Computed values

1. Ir3Si–a-Al2O3 interface: r²SCAN (remark: a learned potential made the glass) work function of the parted electrode 5.008 eV, unrelaxed work of separation 1.429 J/m²
2. TiTc(100)/BaH2(100) interface: r²SCAN+rVV10 shortest distance across 1.76 Å, interface dipole 1.34 eV
3. AgMg(110) on MoB(112): r²SCAN+rVV10 work of separation 2.50 J/m², work of adhesion (at most twice the metal's surface energy) 2.18 J/m², contact angle 0 degrees, spacing 1.96 Å
4. P42/mnm SnO2(110) on 4H SiC(10-10): r²SCAN+rVV10 work of separation 2.11 J/m², shortest distance across 1.49 Å, interface dipole 0.86 eV